Q: What does v2-sregTM give for Zr3Ru2Ir (No. 123)?
A: The electronic DOS in a window of about ±0.4 eV centered on the Fermi energy is 0.610 states/eV per atom.

Task: estimate the WC result for Sc2AuTl (P4/mmm).
Answer: electronic DOS in a window of about ±0.4 eV centered on the Fermi energy 0.890 states/eV per atom

Task: estimate the DFT (r2SCAN) result for Ti6TlInN2 (No. 123) ((1,1) superlattice).
Answer: electronic DOS in a window of about ±0.4 eV centered on the Fermi energy 1.021 states/eV per atom

Q: What does DFT (PBEsol) give for HfPd (No. 129) (remark: doubtful: the average over energy may be far from the value at the Fermi level itself, and can even change the other way)?
A: The electronic DOS in a window of about ±0.4 eV centered on the Fermi energy is 0.900 states/eV per atom.